Calculated properties

Compound, System, Functional, Remark, Result
hydroxylated (0001) surface of α-Al₂O₃ at a bridging OH coverage of 15.3 nm⁻², "band of the antisymmetric deformation of CH3 bonded to Si (6 modes per cell) at the reacting site after the step O-H* + SiMe3(NMe2) → O-SiMe3* + HNMe2, computational cell 1.4 nm² in area", rev-vdW-DF2, not checked against measurements; the product may have lower forms, "integrated IR absorption intensity per cell, polarised along the surface normal 6.0 km/mol"
rock-salt MgO with 1 Be for Mg in 16 formula units, "(001) film at +1% biaxial strain, space group Cm", PBEsol, not checked against measurements, "lowest Γ-point optical phonon frequency (32-atom cell, no LO-TO splitting) 186 cm-1; highest Γ-point optical phonon frequency (32-atom cell, without LO-TO splitting) 694 cm-1"
amorphous InGaZnO4 of low density (4.75 g/cm³), "In atom (with a share of the trapped electrons; neighbours O at 2.14, 2.19, 2.19 and 2.36 Å; nearest metal Ga at 2.74 Å; 3.66 Å from the defect) at interstitial H (charge -1; as a hydroxyl; nearest metals In at 2.7 Å, In at 2.8 Å, In at 2.8 Å, Ga at 2.8 Å and Ga at 2.9 Å)", r²SCAN ΔSCF, "not checked against measurements; a learned potential made the glass; it may ionize in a larger cell; metals trap two of the electrons, and in HSE06 such forms are almost never as stable as charge +1; includes a lasting rearrangement of the glass; without the cell's charged background, about 0.2 eV higher per unit of positive charge", In 3d XPS binding energy shift vs. the mean over In atoms in the defect-free film -0.49 eV
silicon (100)-(2×1) with a single hydrogen on each dimer atom, "etch step (*Si)SiF3 + HF(g) → *SiH + SiF4(g) (HF breaking the last Si-Si back bond; once the site has reacted with 2 HF), periodic surface cell, 1.18 nm² in area", transition-state theory on rev-vdW-DF2//r²SCAN+rVV10, r2SCAN+rVV10 missed its lab check on barriers, "log10 of the gas-surface reaction rate per open site in s⁻¹ at 1 Torr and 25 °C, gas phase as the initial state -17.2; log10 of the gas-surface reaction rate per open site in s⁻¹ at 1 Torr and 250 °C, gas phase as the initial state -8.8; log10 of the gas-surface reaction rate per open site in s⁻¹ at 1 Torr and 600 °C, gas phase as the initial state -4.2; log10 of the rate constant (s⁻¹) from the adsorbed state at 25 °C -10.8; log10 of the rate constant (s⁻¹) from the adsorbed state at 250 °C -1.2"
SiCl2OC(CH3)(CHC(CH3)(O)) adsorbed on Co/Si-terminated CoSi(100), -, rev-vdW-DF2, -, closest C(ads)–Co(surf) contact 2.10 angstrom; closest O(ads)–Si(surf) contact 1.71 angstrom; closest Si(ads)–Co(surf) contact 2.21 angstrom; d_max(C-C) within the adsorbate 1.51 angstrom; longest C-O bond length in the adsorbate 1.41 angstrom; O–Si bond distance in the adsorbate 1.76 angstrom
amorphous In-Zn oxide (In:Zn = 1:3), "H atom (neighbours Zn at 1.68 Å (which has 3 O), Zn at 1.72 Å (3 O); nearest O at 2.74 and 2.90 Å) at an O vacancy holding one H (charge +1; as H on metal; the missing O was bonded to 1 In and 3 Zn; nearest metals Zn at 2.0 Å, Zn at 2.0 Å, In at 2.4 Å, Zn at 2.4 Å and Zn at 3.2 Å)", LAK on r²SCAN geometries, "such values missed their lab check, which had only other elements; a learned potential made the glass", NQCC C_Q for ²H 0.050 MHz; electric-field-gradient (EFG) asymmetry η 0.60
Co(0001) at zero adsorbate coverage, "etch step CH3F(g) → CH3 (on 3 Co) + F (on 3 Co) (CH3F breaking its C-F bond), periodic surface cell, 0.84 nm² in area", r²SCAN+rVV10, not checked against measurements, initial-state adsorption energy E_ads (negative values indicate binding) -0.32 eV; reaction energy from the separated reactants to the product -1.95 eV
amorphous In₂O₃ (a-In₂O₃), "O atom (bonded to 3 In at 2.07 to 2.17 Å), no defects, quench #4", r2SCAN, such values missed their lab check; a learned potential made the glass, NQCC C_Q for ¹⁷O 4.26 MHz; electric-field-gradient (EFG) asymmetry η 0.78